Hf5GaAs3 (P63/mcm, #193)
functional: r²SCAN
computed energy gap: 0.00 eV